Computed values

With v2-sregTM, we obtain for rhombohedral In7N3Sb4 (R3) a density of states within about 0.4 eV of the Fermi level of 0.218 states/eV per atom.
Calculations on cubic CrSe2 (chromium diselenide) (Pa-3) with TM yield a density of states within about 0.4 eV of the Fermi level of 0.363 states/eV per atom, a spin polarisation near the Fermi level of 11.46 % and a largest spin moment on one atom of 2.574 μB.
Calculations on monoclinic AuAg4In intermetallic (P2/m) with vdW-DF-cx yield a density of states within about 0.4 eV of the Fermi level of 0.309 states/eV per atom.
Calculations on orthorhombic Hf6Te3Se (Amm2) with SCAN+rVV10 yield a density of states within about 0.4 eV of the Fermi level of 0.479 states/eV per atom and an energy of mixing from Hf3Te2 and Hf3Se2 in the I4/mmm structure of 8.284 meV/atom.
Calculations on Cd4S2TeSe (I-4m2) with HSE yield a density of states within about 0.4 eV of the Fermi level of 0.115 states/eV per atom and a highest zone-centre vibration of the computed cell of 251.8 cm⁻¹.
Calculations on Pt2InF8 (C2/m) (+3% biaxial strain in the (010) plane, other dimensions held) with HSE yield a density of states within about 0.4 eV of the Fermi level of 0.167 states/eV per atom.
Calculations on cubic Pt4AlGa3Ge4 (platinum aluminum gallium germanide) (P-43m) (uniaxial [001] strain of +2%) with r²SCAN yield a density of states within about 0.4 eV of the Fermi level of 0.289 states/eV per atom, an energy relative to the unstrained cell of 1.020 meV/atom and a uniaxial stress, positive in tension of 0.968 GPa.
Calculations on tetragonal Mg3HgO4 (magnesium mercury oxide) (P4/nmm) with r²SCAN yield a density of states within about 0.4 eV of the Fermi level of 0.036 states/eV per atom.